First-principles data

crystal, system, theory, remark, log₁₀ of the forward rate constant kf (s⁻¹) at 200 °C, log₁₀ of the forward rate constant kf (s⁻¹) at 300 °C, log₁₀ of the forward rate constant kf (s⁻¹) at 400 °C, "log10 of the reverse rate constant in s⁻¹ at 300 °C, per site at unit coverages"
step N₂H₄* → NH₂NH* + H* on TMM-precovered Ru(0001) (2.0 TMM/nm²), "1.02 nm² cell, tmm: trimethylenemethane", harmonic transition-state theory on rev-vdW-DF2, this method missed its lab check on clean surfaces' barriers, 7.7, 8.7, 9.4, 0.1